First-principles data

compound & case & functional & remark & result \\
\hline
amorphous Ga-Zn-O with Ga:Zn = 1:1 & Zn atom (with a share of the trapped electrons; neighbours O at 1.92, 2.06 and 2.10 Å; nearest metal Zn at 2.40 Å; 2.42 Å from the defect) at an O vacancy holding one H (charge -1; as H on metal; the missing O was bonded to 2 Ga and 2 Zn; nearest metals Ga at 1.7 Å, Zn at 2.1 Å, Ga at 2.3 Å, Zn at 2.4 Å and Zn at 2.8 Å) & r2SCAN meta-GGA & such values missed their lab check; a learned potential made the glass; it may ionize in a larger cell; metals trap two of the electrons & ⁶⁷Zn NQCC (C_Q) -20.8 MHz; EFG tensor asymmetry 0.31 \\
amorphous In-Zn-O with In:Zn = 1:2 & Zn atom (bonded to 3 O; to 4 O without the defect; 3.69 Å from the defect) at an O vacancy holding one H (charge -1; as H on metal; the missing O was bonded to 4 Zn; nearest metals Zn at 1.7 Å, Zn at 1.8 Å, Zn at 2.3 Å, Zn at 3.2 Å and Zn at 3.4 Å) & LAK on r2SCAN geometries & such values missed their lab check; a learned potential made the glass; it may ionize in a larger cell; metals trap two of the electrons, and in HSE06 such forms are almost never as stable as charge +1; includes a lasting rearrangement of the glass & ⁶⁷Zn NQCC (C_Q) 45.4 MHz \\
amorphous In-Ga-Zn oxide (In:Ga:Zn = 1:3:6) & Zn atom (bonded to 5 O; to 4 O without the defect; 3.43 Å from the defect) at an O vacancy with one H 4.0 Å away (charge -1; as H on metal; the missing O was bonded to 2 Ga and 2 Zn; the metals nearest to the vacant site are Ga at 1.3 Å, Zn at 1.8 Å, Zn at 2.0 Å, Zn at 3.1 Å and Ga at 3.6 Å) & r2SCAN meta-GGA & such values missed their lab check; a learned potential made the glass; metals trap two of the electrons, and in HSE06 such forms are almost never as stable as charge +1; includes a lasting rearrangement of the glass & ⁶⁷Zn NQCC (C_Q) 17.6 MHz; EFG tensor asymmetry 0.31 \\
amorphous phase of In-Ga-Zn-O with 1:1:2 cation stoichiometry & Zn atom (neighbours O at 1.95, 2.00 and 2.00 Å; H at 1.68 Å; nearest metal In at 3.03 Å; 1.68 Å from the defect) at an O vacancy holding two H (charge 0; as two H on metals; the missing O was bonded to 2 In and 2 Zn; nearest metals Zn at 1.8 Å, In at 2.2 Å, In at 2.4 Å, Zn at 2.6 Å and Ga at 3.3 Å) & r2SCAN meta-GGA & such values missed their lab check; a learned potential made the glass & ⁶⁷Zn NQCC (C_Q) 20.4 MHz; EFG tensor asymmetry 0.56 \\